Calculated properties

Crystal	Space group	System	Theory	Remark	E_vac − E_CBM [eV]	experimental value
chalcopyrite SnBeAs2(110) slab	I-42d	d_slab = 15.8 Å	RPBE	-	4.24	-
Ti2N2ClBr	-	neutral Br-on-Cl antisite in a sheet, 24-atom cell	r²SCAN	doubtful	5.62	-
Zn3Hg2S4Se(010) slab	Imm2	d_slab = 4.0 Å	SCAN	-	3.74	-
rhombohedral Sb2Se3	-	2D sheet, 3 monolayers	LDA	-	5.34	Sb2Se3 (Pnma): electron affinity 4.15 eV
Mg3SSe2(10-10) slab	P-3m1	d_slab = 6.6 Å	LDA	-	3.73	-
AlTaO4	C2/m	(110) surface, 7.2 Å film	HSE06@PBE	-	2.56	-
HgZnTe2(11-20) slab	R3m	d_slab = 4.5 Å	PBE	-	3.63	-
β-ZrI2	-	2D sheet, 2 monolayers	rev-vdW-DF2	doubtful: the result may have an error that comes from the set-up or the analysis	3.91	-